Calculated properties

According to DFT (LDA), As substituting for Se (site 1 of 2) in Mo2S3Se (R3m) (1 in 6) (remark: doubtful) has a net spin magnetisation per cell of 0.000 μB and a largest on-site spin moment of 0.000 μB.